Q: What does RPBE//r²SCAN+rVV10 give for a neutral S atom on C's site in H-terminated diamond(111) (surface supercell of 0.88 nm²) (remark: r2SCAN+rVV10 missed its lab check; a carrier lies partly on the slab's underside; includes a rearrangement of the surface; its electronic state is in doubt)?
A: The segregation energy from the eighth atomic layer to the second atomic layer (negative if favourable) is -4.55 eV.

Task: estimate the rev-vdW-DF2//r²SCAN+rVV10 result for a neutral P atom on C's site in H-covered 3C-SiC(001)-2×1 (1.52 nm² cell) (remark: r2SCAN+rVV10 missed its lab check; a carrier lies partly on the slab's underside).
Answer: segregation energy from the eighth atomic layer to the second atomic layer (negative if favourable) -0.47 eV, segregation energy from the eighth atomic layer to the fourth atomic layer (between the dimer rows) (negative if favourable) -0.04 eV, segregation energy from the eighth atomic layer to the fourth atomic layer (under a dimer row) (negative if favourable) 0.46 eV and segregation energy from the eighth atomic layer to the sixth atomic layer (negative if favourable) 0.19 eV